Calculated properties

With ωB97M-V//r2SCAN+rVV10, we obtain for the reaction OH* + CF3COOH → O2CCF3* + H2O (surface group's replacement) on hydroxylated m-HfO2(-111) (2.3 terminal OH nm⁻², 2.3 bridging OH nm⁻²) (surface supercell of 1.31 nm²) (remark: not checked against measurements; a barrierless path may exist; a higher saddle may lie on the way; the saddle covers only a later part of the step; the saddle may be that of another motion) an activation barrier (from the start of the path) of -0.01 eV, a transition-state energy (relative to the separated reactants) of -1.90 eV, a reverse barrier (from the adsorbed products) of 0.31 eV and an overall barrier (largest rise from any state to a later one, desorption included) of 1.21 eV.

With RPBE//r2SCAN+rVV10, we obtain for the etch step *WOCl + *Cl → WOCl2(g) (the W is an adatom, and takes Cl from the terrace) on W(110) with its terrace covered by 3.5 Cl per nm² (cell area 1.13 nm²) (remark: not checked against measurements) an activation barrier of 0.86 eV and a reverse barrier (from an intermediate) of 0.01 eV.

With rev-vdW-DF2//r2SCAN+rVV10, we obtain for the etch step (*N)2(*NH)SiF + HF(g) → (*N)2SiF2···*NH2 (HF adding across the Si-N back bond (to *NH)) on (0001) surface of β-Si3N4 terminated by OH (6.0 nm⁻²) and NH (6.0 nm⁻²) (in-plane cell area of 1.50 nm²) (remark: r2SCAN+rVV10 missed its lab check on barriers; the surface is metastable, as it has a lower form) an activation barrier (from the adsorbed state) of 1.07 eV, a transition-state energy (relative to the separated reactants) of 0.69 eV and a reverse barrier of 0.38 eV.

Calculations on the reaction butanal → C4H7O* + H* (by C-H scission) on bare Co(0001) (0.84 nm² cell) with RPBE//r2SCAN+rVV10 (remark: r2SCAN+rVV10 missed its lab check on barriers) yield an activation barrier (from the adsorbed state) of 0.33 eV and a transition-state energy (relative to the separated reactants) of 0.43 eV.